Calculated properties

Crystal  Space group  Case  Method  Result
triclinic In5GaAl2O12  P1  biaxially strained by +3% in the (100) plane, cell otherwise fixed  r²SCAN  mean distance to the nearest neighbour 1.993 Å; shortest distance from O to its first shell of neighbours 1.894 Å; longest distance from O to its first shell of neighbours 2.449 Å
tetragonal Co4Zn  I4/m  -  PET-OMat-S (machine-learned potential)  shear modulus (Hill average) 67.37 GPa; Young's modulus (Hill average) 178.8 GPa; elastic constant C11 246.3 GPa; elastic constant C12 124.1 GPa; elastic constant C13 146.8 GPa; elastic constant C33 218.1 GPa
trigonal ZnSnTeO6  P312  -  r²SCAN  lowest optical phonon at the zone centre (negative if imaginary) 106.6 cm⁻¹; mean electronic relative permittivity 4.000; long-wavelength refractive index (mean over directions) 2.000
tetragonal HfTiNbN3  I4mm  -  r2SCAN+SOC  energy of formation -1.66 eV per atom
tetragonal Ti3Cu2Zn  P4/mmm  same cell size and shape as Sc3Cu2Zn  r2SCAN+SOC  net moment 0.51 μB per atom
tetragonal MgRu2B2  P4/mbm  -  MACE-MPA-0 (machine-learned potential)  volume 10.3 Å³ per atom
triclinic CdB2ZrS3O3  P1  -  HISS  volume 17.4 Å³ per atom
ScPdGaAl4  P4/mmm  -  revTPSS  energy of formation -0.51 eV per atom